Compound  Space group  Case  Functional  avg. NN distance rNN [Å]  Distance from zirconium to the closest atom in its first coordination shell [Å]  Longest Zr bond length in the first coordination shell [Å]
BaZrFe4P4  C2/m  +1.6% biaxial strain in the (100) plane, other dimensions held  PBE  2.372  3.042  3.151